Q: What does MS1 give for the (11-20) surface of CsO3Br (R3m) (6.4 Å film)?
A: The electron affinity is 1.2 eV.